First-principles data

DFT (LDA) predicts that P42/nmc tetragonal ZrO2, Zn on 9.38% of cation sites, compensating O vacancies on 4.69% of O sites (stress-free, one quasi-random Zr29Zn3O61 cell) (remark: not checked against measurements; the tetragonal cell is distorted, and is tetragonal only on average) has a direction-averaged optical permittivity of 5.37. rev-vdW-DF2 predicts that the reaction AlH(CH3)2Br* + ScBr2* → AlH(CH3)Br* + Sc(CH3)Br2* on Al/Sc-terminated Al3Sc(111) (remark: this method missed its lab check; the saddle is only one stage's, and another may be higher; DFT didn't follow the whole path) has an energy barrier measured from the isolated adsorbed reactants of 0.70 eV. rev-vdW-DF2//r2SCAN+rVV10 gives the reaction O-H* + HfCp2Me2 → O-Hf(C5H5)Me2* + CpH (HfCp2Me2 = bis(cyclopentadienyl)dimethylhafnium) at a full inhibitor layer of bis(dimethylamino)dimethylsilane (bound by SiMe2(NMe2)2 + H* → SiC4H12N* + C2H7N; 1.7 per nm²) on amorphous HfO2 surface bearing 6.7 OH groups per nm² (1.19 nm² cell) (remark: not checked against measurements; from a constrained structure, not a true saddle; includes a rearrangement of the surface; one patch of a glass that a learned potential made; the true top may be higher) an ETS relative to the separated reactants of 2.12 eV, an Ea from the adsorbed state of 2.64 eV and a transition-state destabilization by the inhibitor (positive if raised), inhibited minus uninhibited surface at their respective best sites of 1.89 eV. DFT-PBEsol gives the A-B-A-B sequence of close-packed steps on the (0001)-oriented surface of Co (P6_3/mmc, no. 194) (unreconstructed, one layer high, from the vicinal (01-16) surface with terraces 6.4 Å wide, mean of two alternating steps) (remark: such dipoles came out smaller than the few measured ones) a step-induced dipole moment μ per edge repeat (μ > 0 lowers the work function) of 0.190 D. PBE0-D3(BJ) gives the gas-phase reaction Zr(CH2tBu)(NMe2)3 → Zr(NMe2)3 + CH2tBu a d(Zr-C) to the leaving ligand in the reactant of 2.276 angstrom, a total bond order to the leaving ligand (Wiberg-Mayer analysis) of 0.76, a relaxed bond force constant k_relaxed for the bond that dissociates of 153 N/m, a Q_Bader(L), L = leaving ligand, reactant geometry of -0.59 e and an unrelaxed electronic dissociation energy of 343 kJ/mol. PBEsol ΔSCF on r2SCAN+rVV10 geometries gives a surface Al atom (bonded to 3 O and F, and to F of the adsorbate; 3.2 Å below the adsorbate-free surface's top heavy atom) beside reacted XeF2 (split into Xe (with no bond to the surface) and 2 × F (on Al)) on amorphous Al2O3 with 7.2 F atoms/nm² (coverage 0.90 per nm²) (remark: its lab check passed, but had no case like this; one small patch, and a learned potential made the glass; the surface is metastable, as it has a lower form; other products may be lower) an Al 2p3/2 CLS relative to the substrate component of 0.93 eV. r2SCAN+rVV10 predicts that a shorted metal-ferroelectric-metal structure of Pca2_1 Hf0.5Zr0.5O2(001) with W(110) as top and bottom electrodes (8 cation planes thick, ordered alloy, bcc W strained to fit the film, abrupt single-domain model, polarization counted from cubic fluorite, with 1/6 O added for each outermost cation at its top interface, polarized away from the top interface, at the interface that the polarization points toward) (remark: not checked against measurements) has a Hf(film)–W(electrode) contacts per unit interface area of 15.1 per nm², a minimum distance between Hf in the film and W in the electrode of 2.84 angstrom and an average Hf–W contact length (Hf in the film, W in the electrode) of 3.30 angstrom. LAK on r2SCAN geometries predicts that bulk SiGe (F-43m) in which In substitutes for 6.25% of the Ge (N_In = 1.5×10²¹ cm⁻³) (ordered alloy, periodic array of neutral dopants, at the undoped r2SCAN lattice, no spin-orbit coupling) (remark: not checked against measurements) has a doping-induced shift of the lowest sublevel of the split valence band edge of -0.944 eV, a weight of the lowest split VBM level in the spectral function of 11 %, an Ev(doped) − Ev(undoped) for the second-lowest sublevel of the split edge of 0.274 eV and a spectral weight of the second-lowest sublevel of the split valence band edge of 87 %. r2SCAN+rVV10 gives wurtzite AlN with B on 4.17% of the cation sites ((0001) film at +3% biaxial strain, one quasi-random Al46B2N48 cell, single domain) (remark: this method missed its lab check) a d33,f along the film normal of 7.09 pm/V. LAK on r2SCAN geometries predicts that a Ga atom (neighbours O at 1.84, 1.86, 1.86 and 1.87 Å; nearest metal Ga at 3.06 Å; 4.41 Å from the defect) at an O vacancy (charge +1; the missing O was bonded to 1 In and 2 Ga; nearest metals In at 1.6 Å, Ga at 2.6 Å, Ga at 3.1 Å, Zn at 3.3 Å and Ga at 3.4 Å) in non-crystalline In–Ga–Zn oxide with [In]:[Ga]:[Zn] = 1:4:1 (remark: a learned potential made the glass; this form is never the stable one in HSE06) has a s-orbital spin population in the atom's PAW sphere of 0.002 electrons, a p component of the local spin magnetization in the PAW sphere of 0.001 electrons and a spin-up minus spin-down d occupation in the atom's PAW sphere of 0.001 electrons. DFT-HSE06 predicts that oxygen interstitial (O_i) in amorphous In-Zn oxide with In:Zn = 1:5 (at a site where it rests at charge 0 as a peroxide ion, with O bonded to In at 2.13 Å, In at 2.44 Å, and O bonded to Zn at 1.97 Å, Zn at 2.07 Å, In at 2.22 Å, Fermi level at the conduction band minimum, against ½O2) (remark: a learned potential made the glass; not checked against measurements, and a related check on crystals missed; one site in one model) has an energy of formation for charge state 0 of 0.85 eV and an energy of formation for charge state -2 of -1.10 eV. optB88-vdW//rev-vdW-DF2 predicts that cyclo[CH(SiI3)CHCHCHCH] adsorbed on Si-terminated PtSi(011) (axes b < a < c) (remark: the same calculation in rev-vdW-DF2 missed its lab check) has an energy of adsorption (negative = exothermic) of -2.42 eV and a ΔE_form (ref. HI(g), SiH4(g), CH4(g), H2(g)) of 1.29 eV. DFT-HSE06 predicts that free-standing monolayer MoS2 (2H) under 4% biaxial tension (remark: such values missed their lab check) has a vacuum-referenced valence band maximum of -6.16 eV. r2SCAN+rVV10 predicts that a Si dangling bond (backed by three Si, a model of the Pb1 centre) near the interface of SiO2/Si(001) interface (0.6 Å into the Si from interface 2, total charge 0, reaction: Si• + H2 → Si-H + H) (remark: one path at one site in one model; the same calculation in HSE06 missed its lab check) has an Ea,fwd of 1.02 eV. r2SCAN+rVV10 gives initially bare Al(110), after adsorbing 6.7 S per nm² (0.90 nm² cell) (remark: a rebuilt layer, which a real surface needn't reach) a mean Bader charge before modification of surface Al bonded to 1 S of the added atoms of -0.02 e, a mean Bader charge of surface Al bonded to 1 added S, after modification of 0.48 e, a mean interatomic distance, prior to modification, along the Al–Al back bonds that stay intact, for surface Al binding 1 added S of 2.803 angstrom and a mean bond distance from surface Al carrying 1 added S to its back-bonded Al neighbours, intact bonds, after modification of 2.862 angstrom. r2SCAN+rVV10 predicts that polar orthorhombic (Pca21) ZrO2 with Ge on 3.12% of the cation sites and uncompensated vacancies on 1.56% of the O sites (stress-free, one quasi-random Zr31GeO63 cell, uniform polarization reversal through the tetragonal structure) (remark: this method missed its lab check; real films switch at far lower fields) has an intrinsic coercive field from the maximum slope of the switching path, forward of 11.1 MV/cm and an Ec,int from the path's maximum slope, backward direction of 5.9 MV/cm. ωB97X-D3(BJ) gives the formation of Cu(SiH2Cl) from CuCl and SiH2 via gas-phase insertion a d(Cu-Cl) for the reacting bond of reactant 1 of 2.08 angstrom, a MBO of the reacting Cu–Cl bond in reactant 1 of 0.94 and a net charge on the Cu atom in reactant 1 by Hirshfeld partitioning of 0.42 e. r2SCAN with semicore states predicts that an O atom (bonded to 3 Ga at 1.87 to 1.92 Å) in am-Ga2O3 (defect-free, quenched sample 2) (remark: such values missed their lab check; a learned potential made the glass) has an electric quadrupole coupling constant C_Q of the O-17 nucleus of 5.86 MHz. rev-vdW-DF2 gives the band of the O-H stretch of OH bonded to three Y (6 modes per cell) on hydroxyl-terminated bixbyite Y2O3(111) with 3.1 bridging OH groups per square nanometer (1.9 nm² cell) (remark: not checked against measurements) an IR intensity per cell with the field normal to the surface of 58 km/mol. r2SCAN+rVV10 gives nonpolar layered hexagonal Al0.67Sc0.33N in which the layers are held flat, magnesium substitutes for 6.25% of the cations and 2.08% of the nitrogen sites are left empty to compensate (stress-free, one quasi-random Al29Sc16Mg3N47 cell) an average AIM (Bader) charge of Al of 2.50 e, an average AIM (Bader) charge of Sc of 1.87 e, an average AIM (Bader) charge of Mg of 1.68 e and an average AIM (Bader) charge of N of -2.29 e. transition-state theory with Eckart tunneling on ωB97M-V//ωB97X-D3(BJ) predicts that the silylation channel of the gas-phase MoO2Cl2 + SiH4 reaction leading to MoO2(SiH3)Cl + HCl (remark: not checked against measurements) has a log10 of the bimolecular rate constant in cm³/(molecule·s) at 100 °C (high-pressure limit) of -36.4, a log10 of the bimolecular rate constant in cm³/(molecule·s) at 200 °C (high-pressure limit) of -31.4, a log10 of the bimolecular rate constant in cm³/(molecule·s) at 300 °C (high-pressure limit) of -28.0 and a log10 of the bimolecular rate constant in cm³/(molecule·s) at 400 °C (high-pressure limit) of -25.6. DFT-r2SCAN gives an O atom (of a hydroxyl; neighbours Ga at 1.89 Å (which has 5 O), In at 2.27 Å (6 O), Ga at 2.31 Å (5 O); H at 1.002 Å; 1.0 Å from the defect) at interstitial H (charge +1; as a hydroxyl; nearest metals Ga at 2.5 Å, Ga at 2.6 Å, Ga at 2.7 Å, In at 2.8 Å and Zn at 2.8 Å) in InGaZnO4 quenched into the amorphous state at 270 K ps⁻¹ (remark: not checked against measurements; a learned potential made the glass; without the cell's charged background, about 0.2 eV higher per unit of positive charge; with the core hole its sign may differ) an initial-state O 1s core-level binding energy shift relative to the O average in the defect-free film of 0.63 eV and a change in the atom's initial-state O 1s binding energy on introducing the defect of 1.22 eV. DFT-r2SCAN predicts that Ge-site C impurity at the 30-degree Shockley partial dislocation in Ge (Fd-3m, no. 227) (Burgers vector 1/6⟨112⟩, line along ⟨110⟩, glide plane (111), core structure: glide set, with its core atoms paired along the line, one defect per 16.1 Å of line) has a distance between carbon and its closest atom in the bulk, charge 0 of 2.1 angstrom, a Löwdin atomic charge on C in the bulk (q = 0) of -0.61 e and a defect-induced volume change upon relaxation in the bulk, charge 0 of -27.0 Å^3. HISS predicts that an N vacancy in the near-interface region of a SiO2/Si3N4 heterostructure (3.1 Å into the amorphous Si3N4 from interface 1, at a site bonded to 3 Si) (remark: one site in one model; a metastable level in HSE06; the glass itself may hold the carrier; the same calculation in HSE06 missed its lab check) has an ε(+3/+2) − E_VBM, a-Si3N4 of 0.97 eV and an ε(+2/+1) − E_VBM, a-Si3N4 of 0.75 eV. r2SCAN on r2SCAN+rVV10 geometries gives intact adsorbed AlH3(NMe3) on bare, unpassivated (110) NiAl (coverage 1.08 per nm²) a work function with the adsorbate present of 3.01 eV. rev-vdW-DF2 gives Sb in place of one Si atom 4.4 Å below the Si-terminated tetragonal MoSi2(112) surface a h_Sb above the clean-surface top atomic plane of -4.27 angstrom, an off-center displacement of Sb of 0.09 angstrom, a Sb–Mo nearest-neighbour distance of 2.66 angstrom, a Sb–Si nearest-neighbour distance of 2.72 angstrom, a Bader charge on Sb of 0.03 e and a maximum host-atom displacement Δr_max of 0.26 angstrom. r2SCAN+rVV10 gives a shorted capacitor of tetragonal (P4mm) BaTiO3 (001) between RuO2-ended SrRuO3(001) electrodes (17 cation planes thick, ending in BaO, cubic perovskite SrRuO3 strained to fit the film, abrupt single-domain model, with Sr in place of all the outermost cations at its top interface, polarized away from the top interface, planes counted from the interface that the polarization points away from) (remark: not checked against measurements) a mean net Bader charge on the cations of cation layer 13 of 1.56 e, a mean net Bader charge on the cations of cation layer 14 of 2.30 e, a mean net Bader charge on the cations of cation layer 15 of 1.56 e, a mean net Bader charge on the cations of cation layer 16 of 2.29 e and a mean net Bader charge on the cations of cation layer 17 of 1.57 e. scalar-relativistic ωB97M-V gives a free pair of neutral technetium and antimony atoms (lowest electronic state found, head-on collision, by centre-of-mass energy) (remark: not checked against measurements) a closest-approach distance at 1 eV of 1.993 angstrom, a closest-approach distance at 3 eV of 1.901 angstrom, a closest-approach distance at 10 eV of 1.728 angstrom, a closest-approach distance at 30 eV of 1.509 angstrom, a closest-approach distance at 100 eV of 1.222 angstrom and a closest-approach distance at 300 eV of 0.957 angstrom. RPBE//r2SCAN+rVV10 gives the reaction SiHSiH3(g) + H* → SiH2(SiH3)* (insertion in a surface bond) at a surface Si atom at a step's edge on H/Si(001)-(2×1) with unrebonded SB-type steps (4.73 nm² cell) (remark: not checked against measurements; a structure isn't fully relaxed) an E(product) − E(separated reactants) of -1.80 eV. optB88-vdW//rev-vdW-DF2 predicts that the reaction Ru(chd)(CO)3* → Ru(CO)3* + chd* on Ru(0001) precovered with 3.8 NH per nm² (1.59 nm² cell, chd: 1,3-cyclohexadiene) (remark: the same calculation in rev-vdW-DF2 missed its lab check on clean surfaces' barriers; the barrier may be too high, as the path starts above the reactants' lowest state; only an estimate, as no saddle converged) has an activation energy from the adsorbed reactant of 2.24 eV and an Ea,app (from the gas-phase reactant) of -0.76 eV. DFT-r2SCAN predicts that an O atom (bonded to 2 Ga and 1 Zn; 3.70 Å from the defect) at interstitial H (charge -1; as a hydroxyl; nearest metals Zn at 2.3 Å, Ga at 2.5 Å, Zn at 2.6 Å, In at 2.8 Å and Zn at 2.9 Å) in non-crystalline In–Ga–Zn oxide with [In]:[Ga]:[Zn] = 4:2:3 (remark: not checked against measurements; a learned potential made the glass; it may ionize in a larger cell; metals trap two of the electrons, and in HSE06 such forms are almost never as stable as charge +1; includes a lasting rearrangement of the glass; without the cell's charged background, about 0.2 eV higher per unit of positive charge; with the core hole its sign may differ) has an initial-state O 1s core-level binding energy shift relative to the O average in the defect-free film of 0.07 eV and a change in the atom's initial-state O 1s binding energy on introducing the defect of -0.12 eV. HSE06 on r2SCAN+rVV10 geometries predicts that (Ca, Hf)-codoped w-GaN with Ca on 25% and Hf on 25% of cation sites (stress-free, one quasi-random Ga24Ca12Hf12N48 cell, lowest unconstrained path found for polarization reversal in 48 formula units) (remark: not checked against measurements) has a ferroelectric switching barrier of 45.0 meV per formula unit.